At the r²SCAN level, the SrHOBr(010) surface (C2/m) (t_film = 6.4 Å) shows a surface energy of 0.5 J/m2.
At the r²SCAN level, the Zn3S2Se(10-10) surface (P31m) (t_film = 5.8 Å) shows a surface energy of 0.5 J/m2.
According to PET-OMAD-S (machine-learned potential), the (110) facet of MgPt8 intermetallic (I4/mmm) (t_film = 17.6 Å) has a surface energy of 2.0 J/m2.
At the HSE06 level, the (11-20) surface of HfZrSbAs (P-3m1) (7.7 Å film) (remark: doubtful: it includes the strain energy of another functional's geometry) shows a surface energy of 1.5 J/m2.